First-principles data

Crystal, Space group, System, Method, Remark, Result
Ag₂TcI₆, #148, "neutral vacancy on the Ag sublattice, 36-atom host supercell", optB88-vdW, -, DOS within ~0.4 eV of E_F 0.902 states/eV per atom
EuZn₁₁, #141, "Ni atom occupying a Zn lattice site (site 1 of 3), 1/22 substitution", r²SCAN, -, DOS within ~0.4 eV of E_F 0.712 states/eV per atom; DOS spin polarization near E_F 66.01 %; net spin magnetisation per cell 13.95 μB; largest local spin magnetic moment μ_spin 6.842 μB
BaMgAu, #187, "Sr atom occupying a Ba lattice site, 1/8 substitution", vdW-DF3-opt2, -, DOS within ~0.4 eV of E_F 0.747 states/eV per atom
ZrReSe₄, #2, "neutral Se self-interstitial, 36-atom host supercell", HSE06+D3(BJ), -, DOS within ~0.4 eV of E_F 0.262 states/eV per atom
La5Zn3, P4/mmm, "Ga substituting for Zn (site 1 of 2), 1 in 12", HSEsol, -, DOS within ~0.4 eV of E_F 0.820 states/eV per atom
LiBa₃Nb₂O₉, #164, -, optB86b-vdW, -, DOS within ~0.4 eV of E_F 0.676 states/eV per atom
Ca₆ZnAl, #12, "neutral vacancy on the Zn sublattice, 32-atom host supercell", HSE12s, -, DOS within ~0.4 eV of E_F 0.713 states/eV per atom
CuAu-type NbIr, -, -, HSE06, -, DOS within ~0.4 eV of E_F 0.656 states/eV per atom
Hf₂WTiO₈, #6, "Cl atom occupying an O lattice site (site 6 of 8), 1/16 substitution", PBEsol, doubtful, DOS within ~0.4 eV of E_F 0.261 states/eV per atom; DOS spin polarization near E_F 55.86 %; net spin magnetisation per cell 4.966 μB
AuSnSb, #216, "Ge atom occupying a Sb lattice site, 1/8 substitution", mBEEF, -, DOS within ~0.4 eV of E_F 0.395 states/eV per atom
YPd₇, #225, "Ca atom occupying an Y lattice site, 1/4 substitution", PBEsol, -, DOS within ~0.4 eV of E_F 1.098 states/eV per atom
Zr2V3W, R-3m, "neutral V vacancy, 24-atom cell", rVV10, -, DOS within ~0.4 eV of E_F 1.383 states/eV per atom
Ti₄Ru₅Al, #123, "Hf atom occupying a Ti lattice site (14-fold site), 12.5% Hf substitution", r²SCAN, -, DOS within ~0.4 eV of E_F 0.277 states/eV per atom
YRhAu₂, #123, "neutral Rh on the Au site, 32-atom host supercell", r2SCAN+SOC, doubtful, DOS within ~0.4 eV of E_F 0.275 states/eV per atom
WTiSi₃C₅, #156, "neutral vacancy on the C sublattice (next to 1 Si and 3 Ti), 40-atom host supercell", HSE06, -, DOS within ~0.4 eV of E_F 0.236 states/eV per atom
HfGaAl₂, #139, "neutral vacancy on the Hf sublattice, 36-atom host supercell", r²SCAN, -, DOS within ~0.4 eV of E_F 0.323 states/eV per atom
G-phase MnAl₁₂, -, -, WC, -, DOS within ~0.4 eV of E_F 0.300 states/eV per atom
HfZr₃P₄, #156, "neutral P self-interstitial, 32-atom host supercell", PBEsol, -, DOS within ~0.4 eV of E_F 0.409 states/eV per atom
V2CS, R-3m, "I substituting for S, 1 in 7", r2SCAN+SOC, -, DOS within ~0.4 eV of E_F 0.640 states/eV per atom
CoPtGeSi, #26, "Fe atom occupying a Co lattice site, 1/8 substitution", PBEsol, -, DOS within ~0.4 eV of E_F 0.333 states/eV per atom
Pt₃Ni₄Ge₄, #156, "Pd atom occupying a Pt lattice site (14-fold site), 1/9 substitution", HSE06, -, DOS within ~0.4 eV of E_F 0.309 states/eV per atom
Ba2SrAu, P4/mmm, "neutral Au interstitial, 32-atom cell", HSE12, -, DOS within ~0.4 eV of E_F 0.757 states/eV per atom
La3Cu, Pnma, -, BEEF-vdW, -, DOS within ~0.4 eV of E_F 1.413 states/eV per atom
V₃Cr₅, #229, "neutral vanadium on the Cr site (next to 2 Cr and 6 V), 32-atom host supercell", OFR2, -, DOS within ~0.4 eV of E_F 0.859 states/eV per atom
BaCa₂Mg₂Sn₂, #166, "Ag atom occupying a Mg lattice site, 1/8 substitution", mTASK, -, DOS within ~0.4 eV of E_F 0.104 states/eV per atom
Ti4Al, C2/c, "Tl substituting for Al, 1 in 6", HISS, "doubtful: the average over energy may be far from the value at the Fermi level itself, and can even change the other way", DOS within ~0.4 eV of E_F 0.685 states/eV per atom
HfRh₆Sn, #123, -, HSEsol, -, DOS within ~0.4 eV of E_F 0.483 states/eV per atom
scandium digermanide, #15, -, optB88-vdW, -, DOS within ~0.4 eV of E_F 0.426 states/eV per atom
Ga3PSb2, P3m1, "Ge substituting for Ga (next to 1 P and 3 Sb), 16.7% Ge", WC, -, DOS within ~0.4 eV of E_F 0.236 states/eV per atom
La2Cu2O5, Pbam, "Se substituting for Cu, 1 in 8", HSE06, doubtful: the cell isn't fully relaxed, DOS within ~0.4 eV of E_F 0.146 states/eV per atom
TiTaW2, P4mm, "neutral H interstitial, 32-atom cell", r²SCAN, -, DOS within ~0.4 eV of E_F 0.986 states/eV per atom
LuMoO₄, #15, "La atom occupying a Lu lattice site, 1/4 substitution", vdW-DF, -, DOS within ~0.4 eV of E_F 0.280 states/eV per atom; DOS spin polarization near E_F 81.92 %; net spin magnetisation per cell 3.976 μB; largest local spin magnetic moment μ_spin 0.759 μB